Computed values

Task: estimate the G0W0@r²SCAN result for CaV2O6 [I4/mmm].
Answer: complexity factor of the electrons by G0W0 4.3, electron mass by G0W0, in the lightest direction 0.52 mₑ, assured complexity factor of the electrons by G0W0 4.3 and assured density-of-states mass of the electrons by G0W0 2.07 mₑ

Q: What does G0W0@r²SCAN give for BaTa2O6 [P4/mmm]?
A: The complexity factor of the electrons by G0W0 is 1.9, the electron mass by G0W0, in the lightest direction is 0.31 mₑ, the electron mass by G0W0, in the heaviest direction is 4.31 mₑ, the assured complexity factor of the electrons by G0W0 is 1.9 and the assured density-of-states mass of the electrons by G0W0 is 0.67 mₑ.

Q: What does G0W0@r²SCAN give for 1T-ZrSe2 [P-3m1]?
A: The complexity factor of the electrons by G0W0 is 5.1, the electron mass by G0W0, in the lightest direction is 0.44 mₑ, the electron mass by G0W0, in the heaviest direction is 1.42 mₑ, the assured complexity factor of the electrons by G0W0 is 5.1 and the assured density-of-states mass of the electrons by G0W0 is 1.67 mₑ.

Task: estimate the G0W0@r²SCAN result for NaNbSe2 [P6_3/mmc].
Answer: complexity factor of the electrons by G0W0 6.4, electron mass by G0W0, in the lightest direction 0.44 mₑ, electron mass by G0W0, in the heaviest direction 0.81 mₑ, assured complexity factor of the electrons by G0W0 6.4 and assured density-of-states mass of the electrons by G0W0 2.18 mₑ